Compound & Symmetry & Case & Functional & Remark & Result & measured \\
\hline
Ta3VCu2 & Amm2 & - & r2SCAN meta-GGA & - & mass density 13.09 g/cm^3; average nearest-neighbor distance 2.668 Å; lattice parameter along the a axis 3.494 Å; b 4.160 Å; lattice constant c 12.58 Å; mean bond length at the V site for 14-fold coordination 2.904 Å & - \\
orthorhombic MoTiW2Te8 & Pmm2 & Bi substituting for Ti (Bi_Ti), 1 in every 4 substituted & rVV10 & - & substitutional energy 3.01 eV & - \\
rhombohedral NbZrPb2O6 & R3m & Ag substituting for Pb (Ag_Pb) (site 1 of 2), 1 in every 8 substituted & DFT (PBEsol) & doubtful & substitutional energy 0.40 eV & - \\
stannite ZnCu2GeS4 & - & Ru substituting for Cu (Ru_Cu), 1 in every 8 substituted & r2SCAN meta-GGA & - & theoretical largest energy gap near the Fermi level 0.396 eV; theoretical HOMO-LUMO gap 0.396 eV & undoped ZnCu2GeS4 (stannite, I-42m): band gap = 2.25 eV (300 K, direct) \\
tetragonal Sc2SbTe & P4/mmm & Se substituting for Te (Se_Te), 1 in every 8 substituted & SevenNet-0 (machine-learned potential) & - & substitutional energy -0.76 eV & - \\
SiC & Cm & P substituting for Si (site 7 of 7), 7.14% P & r2SCAN+rVV10 & - & density of states within about 0.4 eV of the Fermi energy 0.106 states/eV per atom & - \\
orthorhombic Ta2CN & Cmc21 & O substituting for N (O_N), 1 in every 8 substituted & r2SCAN-L & - & density of states within about 0.4 eV of the Fermi energy 0.495 states/eV per atom & - \\
tetragonal NbSc2Si2 & P4/mbm & Zr substituting for Sc (Zr_Sc), 1 in every 12 substituted & HSE06 hybrid DFT & - & substitutional energy -0.52 eV & - \\